| Crystal | System | Functional | Remark | Result |
|---|---|---|---|---|
| hydroxylated monoclinic ZrO2(001), with 7.5 bridging OH per nm², after replacing 3.7 OH per nm² by Br | reaction OH(surface) + HBr(g) → Br(surface) + H2O(g), 1.07 nm² cell | RPBE//r2SCAN+rVV10 | not checked against measurements | mean reaction energy (from zero up to this coverage) 0.01 eV; mean reaction energy (from 1.9 per nm² up to this coverage) 0.10 eV |
| initially bare 4H-SiC(11-20), after adsorbing 29.8 H per nm² | reaction H(g) → H(surface), 1.07 nm² cell | HSE06//r2SCAN+rVV10 | r2SCAN+rVV10 missed its lab check on metals; a rebuilt layer, which a real surface needn't reach | mean reaction energy (from zero up to this coverage) -2.92 eV |
| initially clean Rh(111) after adsorption of 16.1 S atoms per nm² | reaction 1/2 S2(g) → S(surface), lateral cell area of 0.75 nm² | r2SCAN+rVV10 | this method missed its lab check; a rebuilt layer, which a real surface needn't reach; r2SCAN+rVV10's magnetism here may be an artefact | mean reaction energy (from zero up to this coverage) -2.11 eV; mean reaction energy (from 12.1 per nm² up to this coverage) -1.68 eV |
| Ge(111):H (one H per top Ge atom) after 2.4 nm⁻² of the H is displaced by Br | reaction H(surface) + 1/2 Br2(g) → Br(surface) + 1/2 H2(g), lateral cell area of 1.25 nm² | RPBE//r2SCAN+rVV10 | r2SCAN+rVV10 missed its lab check on metals | mean reaction energy (from zero up to this coverage) -1.18 eV |
| Cl-covered Si(111) at 10.4 Cl atoms/nm², starting from the clean (2×2) reconstruction with adatoms and rest atoms | reaction Cl(g) → Cl(surface), lateral cell area of 1.53 nm² | r2SCAN+rVV10 | this method missed its lab check on metals; a rebuilt layer, which a real surface needn't reach | mean reaction energy (from zero up to this coverage) -3.82 eV |
| (10-10) surface of GaN, capped with one OH per top-layer Ga and one H per top-layer N, in which 4.1 OH per nm² have been replaced by Cl | reaction OH(surface) + HCl(g) → Cl(surface) + H2O(g), lateral cell area of 0.99 nm² | r2SCAN+rVV10 | not checked against measurements | mean reaction energy (from zero up to this coverage) -0.50 eV; mean reaction energy (from 2.0 per nm² up to this coverage) -0.45 eV |
| initially bare anatase TiO2(001), after adsorbing 10.9 HF per nm² | reaction HF(g) → HF(surface, split or whole), 1.28 nm² cell | r2SCAN+rVV10 | not checked against measurements; a rebuilt layer, which a real surface needn't reach; the starting surface has a lower form | mean reaction energy (from zero up to this coverage) -1.50 eV; mean reaction energy (from 7.0 per nm² up to this coverage) -1.09 eV |
| restructured, hydroxylated tetragonal-phase SrTiO₃(001) slab, SrO-terminated, with OH bridging pairs of Sr and lattice OH, 6.6 OH per square nanometre swapped for Cl | reaction OH(surface) + 1/2 Cl2(g) → Cl(surface) + 1/2 O2(g) + 1/2 H2(g), lateral cell area of 1.21 nm² | rev-vdW-DF2//r2SCAN+rVV10 | not checked against measurements; a rebuilt layer, which a real surface needn't reach | mean reaction energy (from zero up to this coverage) 0.91 eV |